Simulation summary

[r2SCAN+rVV10] γ-Bi2MoO6 (100) deposited on cubic AlP (100): shortest film–substrate distance = 1.68 Å, interfacial dipole shift = -0.78 eV
[r2SCAN+rVV10] tetragonal Ti5Te4 (110) deposited on trigonal CaCd2Sb2 (10-11): shortest film–substrate distance = 3.02 Å, interfacial dipole shift = 0.01 eV
[r2SCAN+rVV10] rhombohedral Bi4Se3 (0001) deposited on rhombohedral MgPdF6 (0001): shortest film–substrate distance = 2.74 Å, interfacial dipole shift = -3.38 eV
[r2SCAN+rVV10] hcp Tl (0001) deposited on α-B6O (0001): shortest film–substrate distance = 2.38 Å, interfacial dipole shift = -1.56 eV
[r2SCAN+rVV10] Im-3m Ta(100) on P42/nmc HfO2(001): shortest film–substrate distance = 2.01 Å, interfacial dipole shift = -0.27 eV
[r2SCAN+rVV10] Pnma HfSi(001) on R-3c Al6Ge5(11-20): shortest film–substrate distance = 2.49 Å, interfacial dipole shift = -0.56 eV
[r2SCAN+rVV10] hexagonal Mo2GaC (0001) deposited on tetragonal AlGaAs2 (112) [zincblende (110)]: shortest film–substrate distance = 2.48 Å, interfacial dipole shift = 0.49 eV
[r2SCAN+rVV10] marcasite-type NiSb2 (010) deposited on tetragonal SrMoO4 (001): shortest film–substrate distance = 2.81 Å, interfacial dipole shift = 0.09 eV